Calculated properties

r2SCAN+rVV10 run on amorphous Al₂O₃ with 7.2 OH/nm², reaction Mo(CO)6 → Mo(CO)5* + CO at a full inhibitor layer of benzotriazole (bound by benzotriazole + OH* → C6H4N3* + H2O; 3.6 per nm²), less one molecule per cell,, A = 1.11 nm² per cell (remark: one patch of a glass that a learned potential made; the slab has a lower form) finished: reacting Mo-O distance at the transition state = 2.86 Å, reacting Mo-C distance at the transition state = 3.38 Å
r2SCAN+rVV10 run on amorphous SiO₂ with 4.1 OH/nm², reaction [C4H10O3P]* + Mo(CO)6 → [C4H10O3P]Mo(CO)5* + CO at a full inhibitor layer of butylphosphonic acid (bound by BuPO3H2 + OH* → PC4H10O3* + H2O; 3.4 per nm²), less one molecule per cell,, A = 1.45 nm² per cell (remark: an unconfirmed saddle; one patch of a glass that a learned potential made; the slab has a lower form) finished: reacting Mo-O distance at the transition state = 2.65 Å, reacting Mo-C distance at the transition state = 2.70 Å
r2SCAN+rVV10 run on amorphous MoO₃ surface bearing 4.1 OH groups per square nanometer, a model of the native oxide on Mo metal, reaction [C2H5O]* + MoCl5 → Cl* + [C2H5O]MoCl4 at a full inhibitor layer of ethanol (bound by EtOH + OH* → C2H5O* + H2O; 3.4 per nm²), less one molecule per cell,, A = 1.46 nm² per cell (remark: one patch of a glass that a learned potential made) finished: reacting Mo-O distance at the transition state (shorter of two) = 2.06 Å, reacting Mo-O distance at the transition state (longer of two) = 2.09 Å, reacting Cl-Mo distance at the transition state (shorter of two) = 2.36 Å, reacting Cl-Mo distance at the transition state (longer of two) = 3.13 Å
r2SCAN+rVV10 run on clean (100)-oriented TiN surface, reaction [C2H3O2]* + Mo(PhEt)2 → [C2H3O2]Mo(PhEt)* + PhEt (Mo(PhEt)2 = bis(ethylbenzene)molybdenum) at a full inhibitor layer of acetic acid (bound by AcOH → C2H3O2* + ½ H2; 5.6 per nm²), A = 1.78 nm² per cell (remark: a spectator ligand has slipped on or left its metal; an unconfirmed saddle) finished: reacting Mo-O distance at the transition state = 2.96 Å, reacting Mo-C distance at the transition state (shortest of 6) = 2.21 Å, reacting Mo-C distance at the transition state (longest of 6) = 3.30 Å
r2SCAN+rVV10 run on NH₂/NH-terminated amorphous Si₃N₄ (4.3 NH₂/nm², 4.3 NH/nm²), reaction [C5HF6O2]* + MoO2Cl2 → Cl* + [C5HF6O2]MoO2Cl at a full inhibitor layer of hexafluoroacetylacetone (enol) (bound by Hhfac + NH2* → C5HO2F6* + NH3; 1.7 per nm²), less one molecule per cell,, A = 1.16 nm² per cell (remark: one patch of a glass that a learned potential made; the slab has a lower form) finished: reacting Mo-O distance at the transition state = 2.49 Å, reacting Cl-Si distance at the transition state = 3.21 Å, reacting Mo-Cl distance at the transition state = 2.40 Å, reacting O-Si distance at the transition state = 3.05 Å
r2SCAN+rVV10 run on amorphous Si₂N₂O substrate exposing 1.7 NH₂, 3.4 OH and 3.4 NH sites per square nanometer, reaction O-H* + MoCl5 → O-MoCl4* + HCl at a full inhibitor layer of (dimethylamino)trimethylsilane (bound by SiMe3(NMe2) + H* → SiC3H9* + C2H7N; 2.5 per nm²), A = 1.18 nm² per cell (remark: one patch of a glass that a learned potential made; the slab has a lower form) finished: reacting Mo-O distance at the transition state = 1.99 Å, reacting O-H distance at the transition state = 1.40 Å, reacting Mo-Cl distance at the transition state = 2.75 Å, reacting H-Cl distance at the transition state = 1.40 Å
r2SCAN+rVV10 run on clean Mo(110), reaction MoOF4 → MoF4* + O* at a full inhibitor layer of butanethiol (bound by BuSH → C4H9S* + ½ H2; 5.9 per nm²), less one molecule per cell,, A = 1.54 nm² per cell (remark: the inhibitors move aside, over an unknown barrier) finished: reacting Mo-O distance at the transition state (shorter of two) = 2.09 Å, reacting Mo-O distance at the transition state (longer of two) = 2.51 Å
r2SCAN+rVV10 run on monoclinic ZrO₂(1̄11), hydroxylated (4.5 bridging OH per nm²), reaction MoCl5 → MoCl4* + Cl* at a full inhibitor layer of acetylacetone (enol) (bound by Hacac + OH* → C5H7O2* + H2O; 3.0 per nm²), A = 1.33 nm² per cell (remark: an unconfirmed saddle) finished: reacting Mo-O distance at the transition state = 1.74 Å, reacting Cl-Zr distance at the transition state = 2.63 Å, reacting Mo-Cl distance at the transition state = 3.07 Å
r2SCAN+rVV10 run on a-WO₃ surface (4.1 OH nm⁻²) representing the native oxide of tungsten, reaction MoCl5 → MoCl4* + Cl* at a full inhibitor layer of bis(dimethylamino)dimethylsilane (bound by SiMe2(NMe2)2 + 2 H* → SiC4H13N* + C2H7N; 2.0 per nm²), less one molecule per cell,, A = 1.46 nm² per cell (remark: an unconfirmed saddle; one patch of a glass that a learned potential made) finished: reacting Mo-O distance at the transition state = 1.99 Å, reacting Cl-W distance at the transition state = 3.04 Å, reacting Mo-Cl distance at the transition state = 2.43 Å, reacting O-W distance at the transition state = 1.84 Å
r2SCAN+rVV10 run on OH-covered Cu₂O(100) (5.6 bridging OH per nm²), a model for native Cu oxide, reaction [C5H7O2]* + MoCl5 → Cl* + [C5H7O2]MoCl4* at a full inhibitor layer of acetylacetone (enol) (bound by Hacac + OH* → C5H7O2* + H2O; 2.8 per nm²), less one molecule per cell,, A = 1.43 nm² per cell (remark: its electronic state is in doubt) finished: reacting Mo-O distance at the transition state = 2.75 Å, reacting Cl-Cu distance at the transition state = 2.12 Å, reacting Mo-Cl distance at the transition state = 2.50 Å, reacting O-Cu distance at the transition state = 3.17 Å
r2SCAN+rVV10 run on clean W(110), reaction MoOF4 → MoF4* + O* at a full inhibitor layer of bis(dimethylamino)dimethylsilane (bound by SiMe2(NMe2)2 → SiC4H12N* + C2H6N*; 1.3 per nm²), less one molecule per cell,, A = 1.48 nm² per cell finished: reacting Mo-O distance at the transition state = 2.38 Å, reacting O-W distance at the transition state = 2.06 Å